Computed values

When the (101) Ge2MnRuY surface (I-4m2) (outermost layer half a layer of Y, subsurface Mn) is calculated with r²SCAN, the electron work function is 3.45 eV.
We ran r²SCAN on the (021) surface of Zr3NiO (Cmcm) (ending in half a plane of Zr over Ni) and found that its electron work function is 3.85 eV.